First-principles data

At the PBEsol on r²SCAN+rVV10 geometries level, a tetragonal BaTiO$_{3}$(001) film (space group P4mm) between two short-circuited IrO$_{2}$-terminated SrIrO$_{3}$(001) electrodes (t$_{FE}$ = 17 cation layers, BaO-terminated, cubic perovskite SrIrO$_{3}$ strained to the FE lattice, sharp interfaces, single domain) (remark: the same calculation in HSE06 missed its lab check; a band edge is near the Fermi level in r2SCAN+rVV10, so carriers may spill into the film) shows a Φ$_{n}$ (P pointing away from the interface) of 0.67 eV, a Schottky barrier for electrons Φ$_{Bn}$ (P toward the contact) of -0.03 eV, a hole Schottky barrier height with polarization pointing away from the interface of 1.13 eV and a hole Schottky barrier height with polarization pointing toward the interface of 1.83 eV.

According to PBEsol ΔSCF on r²SCAN+rVV10 geometries, a surface Ru atom (bonded to H, 6 Al and 4 Ru; level with the adsorbate-free surface's top heavy atom; one of 4 alike) beside reacted Si2H6 (split into 2 × SiH (on Ru) and 4 × H (on Ru)) on bare RuAl (110) substrate (adsorbed at a surface density of 1.00 × 10¹⁴ per cm²) (remark: its lab check passed, but had no case like this; other products may be lower) has an E$_{B}$(Ru 3d5/2) − E$_{B}$(substrate Ru 3d5/2) of -0.04 eV.

According to PBEsol ΔSCF on r²SCAN geometries, Y at the Ti position in anatase O$_{2}$Ti in I4$_{1}$/amd (charge -1, atom: Ti with 6 O at 1.91 to 2.00 Å, 3.1 Å from the defect) (remark: such values missed their lab check, which had only other elements) has a Ti 2p BE shift vs. pristine crystal of -0.16 eV.

At the r²SCAN+rVV10 level, pseudomorphic niobium on tungsten (110) (2 monolayers) shows a WF of 4.80 eV, a closest film–substrate contact to W, first film layer of 2.80 Å, a Bader charge q per atom, first atomic layer of 0.33 e, an absolute value of the Hirshfeld-projected spin moment per atom, top layer of 0.00 Bohr magnetons and a surface-layer d-band centre with respect to the Fermi level of 1.01 eV.

At the r²SCAN+rVV10 level, ZrO$_{2}$ in the tetragonal P42/nmc phase with 6.25% titanium substitution on the cation sublattice (lattice-matched to the polar phase's (001) plane under -3% biaxial strain, own minimum-energy orientation, cation disorder from a single Zr$_{30}$Ti$_{2}$O$_{64}$ SQS) shows a cell volume normalised by the number of cation sites of 32.87 Å^3 and an in-plane film stress, averaged over the two in-plane directions (tensile > 0) of -8.7 GPa.

At the HSE level, a defect pair of Al at the Hf position and N at the O position in monoclinic HfO$_{2}$ (q = +1, S = 1/2, 3-fold coordinated O site with a mean Hf–O distance of 2.08 Å, approximate C1 symmetry) (remark: this charge is never the stable one) shows a spin population summed over all Al atoms of 0.00 electrons, a spin population summed over all Hf atoms of 0.00 electrons, a spin population summed over all N atoms of 0.75 electrons and a spin population summed over all O atoms of 0.25 electrons.

At the r²SCAN ΔSCF level, an O atom (neighbours Ga at 1.78 Å (which has 4 O), Zn at 1.97 Å (4 O), Zn at 1.97 Å (3 O); 2.96 Å from the defect) at an O vacancy holding two H (charge 0; as two H on metals; the missing O was bonded to 2 Ga and 1 Zn; nearest metals Zn at 1.7 Å, Ga at 2.0 Å, Ga at 2.7 Å, Zn at 2.8 Å and Zn at 3.5 Å) in amorphous InGaZnO4 of low density (5.24 g/cm³) (remark: not checked against measurements; a learned potential made the glass; includes a lasting rearrangement of the glass) shows an O 1s core-level binding energy shift relative to the O average in the defect-free film of 0.25 eV.

According to HSE06 on r²SCAN+rVV10 geometries, sphalerite-structure AlN:Gd (41.7 at.% of cations) (cell and ions relaxed to zero stress, single Al$_{28}$Gd$_{20}$N$_{48}$ SQS cell) (remark: not checked against measurements) has an energy relative to the wurtzite phase of 87.2 meV per formula unit.